DFT-PBEsol gives an Al–N defect pair (Al_Ge–N_Ge) in diamond-cubic germanium [Fd-3m] (trigonal C_3v center with net charge 0, cell parameters taken from experiment) a bond length N-Al (at the defect, 64-site cell, one k-point) of 2.004 Å.